Q: What does r2SCAN+rVV10 give for the reaction W-O + NH3 → W-NH2 + H-O of one molecule with one W-O bond in glassy WO<sub>3</sub> (reaction product at one 1.94 Å bond chosen for a low-energy saddle point, where the attacked W had 5 O neighbours and the leaving O had 2 W, its other bond lying at 105° to this one) (remark: a learned potential made the glass; other bonds change too; its cells are open ones, with large voids)?
A: The distance of the departing oxygen atom from the attacked tungsten atom is 3.16 Å, the r(W_attacked–N_molecule) is 1.96 Å, the distance between the N of the molecule and the transferred H is 1.78 Å and the separation between the departing oxygen and the hydrogen being transferred is 1.00 Å.